Computed values

An In atom (bonded to 6 O at 2.09 to 2.59 Å) in a-InGaZnO4 model prepared by cooling at 270 K/ps (defect-free, quenched sample 2) was studied in DFT-r2SCAN (remark: such values missed their lab check, which had only other elements; a learned potential made the glass; the sign means little, as η is near 1), where its quadrupole coupling C_Q of ¹¹⁵In equals -239 MHz and its field-gradient asymmetry η equals 0.94.